Computed values

HSE06 hybrid DFT gives Ti adsorbed on free-standing monolayer 1T-HfS₂ (remark: depends on the cell's size; a charge is only barely stable; such values missed their lab check) a (0/−) acceptor level above the valence band of 2.09 eV, a (0/−) acceptor level below the conduction band of 0.09 eV and a (0/-1) transition level referenced to vacuum of -4.97 eV.

r2SCAN meta-GGA predicts that a substitutional Co impurity in diamond-cubic germanium (Fd3̄m) (μ_tot(q = -1) = 2 μB, μ_tot(q = -2) = 3 μB) (remark: depends on the cell's size; this level is far from its measurements; this method missed its lab check) has a (−/2−) double acceptor level above the valence band of 0.31 eV and a (−/2−) double acceptor level below the conduction band of 0.13 eV. Experiment gives Ge (Fd-3m) a defect level above the valence band of 0.25 eV (for Co, acceptor, second of three levels) and a defect level below the conduction band of 0.3 eV (for Co, double acceptor, doubly charged A2-).

DD-r2SCAN predicts that F on O's site next to Li on Ga's site in beta-Ga2O3 (C2/m) (in its lowest form at each charge) (remark: not checked against measurements) has a (+/0) donor level above the valence band of 1.82 eV, a ∂(ε(+1/0) − E_VBM)/∂P of -10 meV/GPa and a pressure coefficient of the energy separation from the (+1/0) level up to the CBM of 54 meV/GPa.

DD-r2SCAN gives substitutional Ni on the Al site in wurtzite aluminum nitride (P6₃mc) (μ_tot(q = +1) = 2 μB, μ_tot(q = 0) = 3 μB) a (+/0) donor level above the valence band of 0.53 eV and a (+/0) donor level below the conduction band of 6.12 eV.

G0W0@r2SCAN + r2SCAN relaxation energies predicts that substitutional Sc on the Al site in α-alumina (R3̄c) (remark: less sure for a partly filled d or f shell; the host's gap may be too narrow; a doubtful quasiparticle; not converged with the cell's size; not checked against measurements) has a (0/−) acceptor level above the valence band of 8.44 eV.

r2SCAN meta-GGA gives an Au interstitial defect in monoclinic hafnium oxide (P2₁/c) (μ_tot(q = +2) = 1 μB, μ_tot(q = +1) = 0 μB) (remark: one charge is never the lowest (negative U); this method missed its lab check) a (2+/+) double donor level above the valence band of 1.40 eV and a (2+/+) double donor level below the conduction band of 3.18 eV.

r2SCAN meta-GGA gives interstitial La in a-C:H (36 at.% H) (ground-state site in each structural model, averaged over models) (remark: not checked against measurements; the glass is a bond-switching model) a (+/0) donor level above the valence band of 1.00 eV.

r2SCAN meta-GGA gives N on O's site in amorphous In-Ga-Zn oxide (In:Ga:Zn = 2:1:3) (at an O site originally bonded to Zn at 1.94 Å, Zn at 1.97 Å, In at 2.12 Å, In at 2.27 Å) (remark: a learned potential made the glass; not checked against measurements, and a related check on crystals missed; one site in one model) a (+/−) transition level above the valence band of 0.48 eV.

HSE06 hybrid DFT gives interstitial O in amorphous In-Ga oxide (In:Ga = 1:5) (at a site where it rests at charge 0 as a peroxide ion, with O bonded to Ga at 1.88 Å, Ga at 1.96 Å, and O bonded to Ga at 1.87 Å) (remark: a learned potential made the glass; not checked against measurements, and a related check on crystals missed; one site in one model) a (0/2−) transition level above the valence band of 1.59 eV.

DD-RSH-CAM gives a Cu interstitial defect in α-germanium selenide (Pnma) (remark: a lower state may be missing; less sure for a partly filled d or f shell; this method missed its lab check) a (+/−) transition level above the valence band of 1.03 eV and a (+/−) transition level below the conduction band of 0.26 eV.

dielectric-dependent range-separated hybrid r2SCAN gives Al on In's site in free-standing monolayer InSe (remark: the defect holds the carrier little better than the perfect sheet does; a charge is only barely stable; such values missed their lab check) a (2+/+) double donor level above the valence band of -0.11 eV, a (2+/+) double donor level below the conduction band of 3.28 eV, a (+2/+1) transition level referenced to vacuum of -7.05 eV, a (+/0) donor level above the valence band of 0.30 eV, a (+/0) donor level below the conduction band of 2.88 eV and a (+1/0) transition level referenced to vacuum of -6.64 eV.

r2SCAN meta-GGA gives a pair made of a substitutional Se impurity and a substitutional Se impurity in diamond cubic silicon (μ_tot(q = +2) = 0 μB, μ_tot(q = +1) = 1 μB) (remark: this method missed its lab check) a (2+/+) double donor level above the valence band of 0.41 eV and a (2+/+) double donor level below the conduction band of 0.37 eV.

DD-r2SCAN gives an oxygen divacancy in cubic magnesium oxide (Fm3̄m) (global-minimum configuration found for each charge state) (remark: not checked against measurements) a (+/0) donor level above the valence band of 5.28 eV, a ∂(ε(+1/0) − E_VBM)/∂P of -3 meV/GPa and a pressure coefficient of the energy separation from the (+1/0) level up to the CBM of 67 meV/GPa.

HSE06 + a hydrogenic model with r2SCAN's band mass gives substitutional C on the P site in cubic As1 In4 P3 (P4̄3m) (chemically ordered alloy) (remark: not checked against measurements) a (0/−) acceptor level above the valence band of 0.04 eV and a (0/−) acceptor level below the conduction band of 1.11 eV.

HSE06 hybrid DFT gives H on Si's site in FeSi-type RuSi (P213) (remark: an unsure finite-size correction; spin-orbit coupling matters here, and is left out; may be too deep; a level near a band edge may be too shallow; a less sure level; a charge may not be stable; this method missed its lab check) a (−/2−) double acceptor level above the valence band of 0.16 eV, a (−/2−) double acceptor level below the conduction band of 0.59 eV, a (2−/3−) triple acceptor level above the valence band of 0.25 eV and a (2−/3−) triple acceptor level below the conduction band of 0.50 eV.

r2SCAN+rVV10 gives N on Se's site in free-standing monolayer WSe2 (2H) under 2% biaxial compression (remark: such values missed their lab check) a (+/0) donor level above the valence band of -0.37 eV, a (+/0) donor level below the conduction band of 2.14 eV, a (+1/0) transition level referenced to vacuum of -5.63 eV, a (0/−) acceptor level above the valence band of 0.63 eV, a (0/−) acceptor level below the conduction band of 1.14 eV and a (0/-1) transition level referenced to vacuum of -4.64 eV.

HSE06 hybrid DFT predicts that Sn_Ge in free-standing puckered monolayer GeS (remark: the defect holds the carrier little better than the perfect sheet does; such values missed their lab check) has a (0/−) acceptor level above the valence band of 2.79 eV, a (0/−) acceptor level below the conduction band of -0.33 eV, a (0/-1) transition level referenced to vacuum of -2.80 eV, a (−/2−) double acceptor level above the valence band of 2.90 eV, a (−/2−) double acceptor level below the conduction band of -0.44 eV and a (-1/-2) transition level referenced to vacuum of -2.69 eV.

dielectric-dependent range-separated hybrid r2SCAN predicts that a freestanding hexagonal BN monolayer with one B atom replaced by C and one H atom adsorbed next to it (remark: the same atoms are lower as another defect; one charge is never the lowest in HSE06 (negative U); such values missed their lab check) has a (2+/+) double donor level above the valence band of 0.81 eV and a (+2/+1) transition level referenced to vacuum of -7.03 eV.

r2SCAN with HSE06 band edges predicts that substitutional C on the O site in hexagonal lanthanum oxide (at the 1a Wyckoff position with 6 La + 6 O neighbours, average distance 2.94 Å) (remark: r2SCAN misplaces the host's 4f levels; an unsure finite-size correction; the host's gap may be too narrow) has a (6+/4+) transition level above the valence band of 2.06 eV and a (6+/4+) transition level below the conduction band of 3.22 eV.

HSE06 hybrid DFT gives a Si interstitial defect in monoclinic HZO (P2₁) (chemically ordered alloy) (remark: a lower state may be missing; the host's gap may be too narrow; the guest may have taken a host atom's site; this method missed its lab check) a (2−/4−) transition level above the valence band of 5.06 eV and a (2−/4−) transition level below the conduction band of 0.69 eV.

HSE06 hybrid DFT predicts that a pair made of substitutional F on the O site and a H interstitial defect in alpha-quartz silica (global-minimum configuration found for each charge state) (remark: the pair may not be bound; not checked against measurements) has a (2+/0) transition level above the valence band of 2.88 eV, a ∂(ε(+2/0) − E_VBM)/∂P of 115 meV/GPa and a pressure coefficient of the energy separation from the (+2/0) level up to the CBM of -10 meV/GPa.

rev-vdW-DF2 gives Nb on Ti's site in free-standing monolayer TiS3 (remark: such values missed their lab check) a (+/0) donor level above the valence band of -0.06 eV, a (+/0) donor level below the conduction band of 0.36 eV and a (+1/0) transition level referenced to vacuum of -5.64 eV.

HSE06 hybrid DFT predicts that vacant S site in free-standing monolayer 1T-PtS₂ (remark: the defect holds the carrier little better than the perfect sheet does; such values missed their lab check) has a (−/2−) double acceptor level above the valence band of 3.09 eV, a (−/2−) double acceptor level below the conduction band of -0.40 eV and a (-1/-2) transition level referenced to vacuum of -3.93 eV.

DD-RSH-CAM gives substitutional As on the Si site in orthorhombic silicon carbodiimide nitride (Aea2) (remark: this method missed its lab check) a (+/−) transition level above the valence band of 3.72 eV and a (+/−) transition level below the conduction band of 3.74 eV.